Computed values

Calculations on BaPdSe2 in Cmcm with r²SCAN yield a bulk modulus B of 39 GPa.
With r²SCAN+U, we obtain for MgCo3Al8O16 in P-4m2 a bulk modulus B of 209 GPa.
Calculations on YHf2ZrN4 in R-3m with r²SCAN yield a bulk modulus B of 246 GPa.
With r²SCAN, we obtain for Ba9Pd6O2 in R3 a bulk modulus B of 29 GPa.
Calculations on Pb2HgCrO6 in P-1 with r²SCAN+rVV10 yield a bulk modulus B of 34 GPa.
Calculations on Zr6Ti12TaSbO40 in P2 with r²SCAN yield a bulk modulus B of 181 GPa.
With r²SCAN, we obtain for Cu2CdSiTe4 in Pmn21 a bulk modulus B of 53 GPa.
With r²SCAN+rVV10, we obtain for Ba3SnP3 in P2_1/c a bulk modulus B of 42 GPa.
With GGA-PBEsol, we obtain for Ni2CuZn2Si in P4/mmm a bulk modulus B of 164 GPa.
With r²SCAN, we obtain for NiGa2 in Im-3m a bulk modulus B of 122 GPa.
With r²SCAN+rVV10, we obtain for Ba4PtSe3 in Pm-3m a bulk modulus B of 41 GPa.
With r²SCAN+D4, we obtain for Bi2Pt3Te4 in P-3m1 a bulk modulus B of 57 GPa.
With r²SCAN, we obtain for Cd2O(O2) in P2_1/c a bulk modulus B of 125 GPa.
Calculations on KSnP in P63mc with r²SCAN yield a bulk modulus B of 31 GPa.
Calculations on WC-type TaAs with r²SCAN yield a bulk modulus B of 185 GPa.
With r²SCAN+rVV10, we obtain for Hg10GeTcTe4S8 in P1 a bulk modulus B of 34 GPa.
Calculations on NaTeOF5 in P-1 with r²SCAN+rVV10 yield a bulk modulus B of 18 GPa.
Calculations on Rb2GdScO4 in Pbcn with r²SCAN+rVV10 yield a bulk modulus B of 97 GPa.
With r²SCAN+rVV10, we obtain for MgHg2Te3 in P3m1 a bulk modulus B of 41 GPa.
Calculations on MoOsB4 in Pmm2 with r²SCAN yield a bulk modulus B of 314 GPa.
Calculations on Sn2Te2Se in C2/m with r²SCAN+rVV10 yield a bulk modulus B of 39 GPa.
With r²SCAN, we obtain for Na5TlCo2Hf2V6O24 in C2/c a bulk modulus B of 79 GPa.
Calculations on MgZnAl2O5 in P3m1 with r²SCAN yield a bulk modulus B of 189 GPa.
With r²SCAN, we obtain for KTi20O8N16 in P-3m1 a bulk modulus B of 104 GPa.